First-principles data

Formula & Case & Theory & Remark & Band composition (share of the assigned motion) [%] \\
\hline
α-cristobalite SiO$_2$(101) surface with 4.9 single silanol groups per nm² & band of the rock of CH2 bonded to C and N (mixed with the C-C stretch of CH2 bonded to C and N; the 3rd highest in wavenumber of 4 such; one mode per cell) at the reacting site after the step O-H* + SiMe3(NC4H8) → O-SiMe2(NC4H8)* + CH4, cell area 1.6 nm² & r²SCAN+rVV10 & the product may have lower forms & 22 \\